{"compound": "CsRbSe₃", "space_group": "Cmc2₁", "method": "MACE-MPA-0 (machine-learned potential)", "speed of sound (shear waves, polycrystal) [km s⁻¹]": 1.057, "Debye temperature (elastic) [K]": 103.9}
{"compound": "Cd₂Mg₃O₆Zn", "space_group": "Pm", "method": "MACE-MPA-0 (machine-learned potential)", "speed of sound (shear waves, polycrystal) [km s⁻¹]": 2.675, "Debye temperature (elastic) [K]": 373.8}
{"compound": "Ge₃HfN₈SiSn", "space_group": "Pm", "method": "PET-MAD-S 1.6 (machine-learned potential)", "speed of sound (shear waves, polycrystal) [km s⁻¹]": 2.857, "Debye temperature (elastic) [K]": 403.0}
{"compound": "Al₂GeLi₂O₁₂Si₃", "space_group": "P1", "method": "rigid-ion Morse (force field)", "speed of sound (shear waves, polycrystal) [km s⁻¹]": 4.284, "Debye temperature (elastic) [K]": 661.0}